Simulation summary

Task: estimate the r2SCAN result for Y2Pd4In3 (Cmce).
Answer: hyperbolic window width 0.00 eV and average interband ε₂ between 800 and 2500 nm 40

Q: What does r2SCAN give for PtAg3Au4 (I4/mmm)?
A: The Im ε_inter at ħω = 3 eV is 8.4 and the Im ε_inter at ħω = 5 eV is 5.0.